PBEsol on HSE06 geometries predicts that a regular C-C bond (charge +2; 1.2 Å into the 4H-SiC from the interface at the Si face (0001) of 4H-SiC; nearest its centre are C at 0.8 Å, C at 0.8 Å and C at 2.0 Å) in a stack of SiO2 on the {0001} faces of 4H-SiC (structural model 4) (remark: atoms' shifts narrowly missed their lab check; one small model of the interface; a bond of the stack has broken) has a defect-induced initial-state C 1s core-level shift for one atom 2.8 Å from the defect center of 0.86 eV, a defect-induced initial-state Si 2p core-level shift for one atom 3.0 Å from the defect center of 1.08 eV, an initial-state contribution to the defect-induced Si 2p binding-energy shift ΔEB of an individual atom 3.1 Å from the defect center (algebraically 3rd highest of 3 distinct shifts at that distance) of 0.88 eV, a defect-induced ΔEB(Si 2p) (initial state, one atom 3.1 Å from the defect center, 2nd highest of 3 distinct values there) of 0.98 eV, a defect-induced Si 2p XPS binding energy shift in the initial-state approximation for the one atom of the highest-valued of 3 types located 3.1 Å from the center of the defect of 1.08 eV and a defect-induced initial-state O 1s core-level shift for one atom 3.2 Å from the defect center of 3.14 eV.